Simulation summary

Al substituting for Si at the coincidence interface of C54 TiSi2(001) with Si-terminated 3C-SiC(111), 1 solute per 0.59 nm², 3:7 surface-cell coincidence, twist 10.7°, SiC strain 1.6% and 1%, axes set so that a < b < c | DFT-r2SCAN (remark: this method missed its lab check; an idealized interface, with no sites tried inside the SiC; includes a transfer of charge that parted faces wouldn't have) | change in Griffith work of interfacial separation per solute atom (Rice-Wang, negative if embrittling), solute on the SiC fracture surface -0.24 eV | change in interfacial work of separation ΔW_sep per area, solute on the SiC side after fracture -0.07 J m⁻²
wurtzite GaN (P63mc), La on Ga's site | DFT-r2SCAN | Bader charge on La for defect charge state q = +1 1.86 e | Bader charge on La for defect charge state q = 0 1.83 e